Calculated properties

Formula  Symmetry  Case  Functional  Remark  Electron effective mass [m_e]  experimental value
high quartz (silica)  -  -  GGA-PBE  -  0.52  SiO2 (amorphous): electron mass = 0.5 m_e (film, tunnelling effective mass, thermally grown thin oxide, Fowler-Nordheim tunnelling)
trigonal GaIn3Se3S  #156  under biaxial strain of -3% in the (0001) plane  LDA  -  0.10  -
monoclinic Mo4S4SeTe3  #6  -  PBE+D3(BJ)  -  0.67  -
tetragonal HfZr3O8  #123  at 4.5 GPa  PBE+rVV10L  -  0.82  -
triclinic SbTiNbO6  #2  -  r²SCAN  doubtful  2.02  -
HfSiO4  Fmmm  +2.4% biaxial strain in the (100) plane, other dimensions held  LDA  doubtful  1.22  -
wurtzite aluminum nitride  -  under uniaxial strain of -1.6% in the [11-20] direction  PBE+D3(BJ)  -  0.36  -
tetragonal MnCuRbS2  #119  under biaxial strain of +1% in the (100) plane  vdW-DF-cx  -  0.92  -
LaPbAlHfO6  F-43m  -  LDA  -  0.67  -
tetragonal zirconium silicate  #115  -  GGA-PBE  -  0.34  -
monoclinic Zr2BiKO6  #12  under biaxial strain of +1.5% in the (010) plane, other dimensions fixed  GGA-PBE  -  1.28  -
monoclinic Zr2HfSiO8  #12  under uniaxial strain of -3% in the [100] direction, other dimensions fixed  GGA-PBEsol  -  0.66  -